{"compound": "pristine CoSi2(111) terminated by a complete Si–Co–Si triple layer", "system": "surface Co atom (bonded to 4 Si, and to N of the adsorbate; 0.7 Å above the adsorbate-free surface's top heavy atom) beside reacted N2O (split into N2 (on Co) and O (on Si)), adsorbed at a surface density of 0.91 × 10¹⁴ per cm²", "method": "r2SCAN ΔSCF on r2SCAN+rVV10 geometries", "remark": "its lab check passed, but had no case like this; other products may be lower", "Co 2p3/2 core-level shift with respect to the substrate line [eV]": -0.34, "initial-state part of BE(Co 2p3/2) − BE(substrate Co 2p3/2) [eV]": -0.02, "final-state contribution to the Co 2p3/2 core-level shift relative to the substrate peak [eV]": -0.32}
{"compound": "clean Co(0001)", "system": "surface Co atom (bonded to 9 Co, and to 2 C and Mo of the adsorbate; 0.1 Å above the adsorbate-free surface's top heavy atom) beside reacted Mo(CO)6 (split into C5MoO5 (on Co) and CO (on Co)), adsorbed at a surface density of 1.19 × 10¹⁴ per cm²", "method": "RPBE ΔSCF on r2SCAN+rVV10 geometries", "remark": "its lab check passed, but had no case like this; other products may be lower; about the mean of a spin-split line", "Co 2p3/2 core-level shift with respect to the substrate line [eV]": -0.07}